DFT results

DFT-r2SCAN predicts that CsAsH2(010) surface (space group Cm, No. 8) (14.8 Å slab) has an ionization potential of 3.47 eV.

rSCAN predicts that chalcopyrite CuGaSe2(110) surface (5.9 Å slab) has an ionization potential of 5.55 eV.

DFT-HSE06 predicts that Cs2MnCl6(110) surface (space group Fm-3m, No. 225) (7.2 Å slab) has an ionization potential of 7.71 eV.

DFT-HSE06 gives In3Ga2P3Sb2(010) surface (space group Cm, No. 8) (6.3 Å slab) an ionization potential of 5.37 eV.

DFT-HSE06 predicts that a film, in (110) orientation, of BaInTaO5 (slab thickness of about 11 Å, surface indexed in the ordered cell) has an ionization potential of 6.37 eV.

HISS gives the (110) surface of Ga2PSb (space group I-42d) (12.3 Å film) an ionization potential of 5.53 eV.

DFT-r2SCAN gives the (010) surface of CsHSe (space group P21/m) (11.1 Å film) an ionization potential of 4.49 eV.

HSE06+D3 predicts that a sheet of HfSn2Se6 (space group R-3) (2 layers) has an ionization potential of 6.72 eV.